We ran r2SCAN+rVV10 on Cl substituting for S (site 8 of 10) in Hf2ZrTi2S10 (P3m1) (1 in 30) (remark: doubtful) and found that its total spin magnetic moment of the cell is 0.458 Bohr magnetons and its maximum spin magnetic moment on a single atom is 0.065 Bohr magnetons.
When Ba2Ir2BSn2 (No. 12) is calculated with DFT (PBEsol), the density of electronic states g(E) within roughly 0.4 eV on either side of the Fermi level is 0.434 states/eV per atom.
We ran DFT (r2SCAN) on the Ag3Cu2Al2 (11-20) surface (No. 160) (film thickness 7.0 Å) and found that its density of electronic states g(E) within roughly 0.2 eV on either side of the Fermi level is 0.269 states/eV per atom.
We ran HISS on the NiPtO3 (11-20) surface (No. 148) (film thickness 10.3 Å) (remark: not the ground state) and found that its net magnetization is 0.30 μB/atom.
We ran DFT-LDA on the (001) surface of Ti2Ga (Cmcm) (6.8 Å film) (remark: doubtful: it includes the strain energy of another functional's geometry) and found that its E_surf is 2.13 J m⁻².
When Ba4PBiO (No. 107) is calculated with hybrid DFT (HSE06), the calculated maximum bandgap in the neighbourhood of the Fermi energy is 1.179 eV and the calculated gap between the highest occupied and lowest unoccupied levels is 1.179 eV.
When a neutral Tl-on-Os antisite in OsTlO3 (R-3) (40-atom cell) is calculated with DFT-LDA (remark: doubtful), the total spin magnetic moment of the cell is 0.009 Bohr magnetons and the maximum spin magnetic moment on a single atom is 0.002 Bohr magnetons.
We ran r2SCAN+rVV10 on a Se atom occupying a Te lattice site (Se_Te) in PdTe (No. 166) (1 of 14 replaced) and found that its unit cell dimension a is 3.990 Å, its lattice constant c is 19.50 Å, its avg. dopant–NN distance (3 neighbors) is 2.479 Å and its volumetric strain based on volume per atom is -1.085 %.
When a S atom occupying a Sb lattice site (S_Sb) (site 3 of 3) in In6AsSb5 (No. 2) (1 of 10 replaced) is calculated with r2SCAN+SOC (remark: doubtful: it includes the strain energy of another functional's geometry), the substitution energy is -1.08 eV.
When a neutral Cr vacancy in Ta5Cr (Cmmm) (24-atom cell, Ta-rich) is calculated with DFT (PBEsol), the E_form is 2.81 eV.
When the V3Ag2 (110) surface (No. 139) (film thickness 4.2 Å) is calculated with hybrid DFT (HSE06), the calculated electronic band gap is 0.00 eV.
We ran HISS+SOC on Zr2MoSi6 (No. 21) and found that its calculated electronic band gap is 0.00 eV.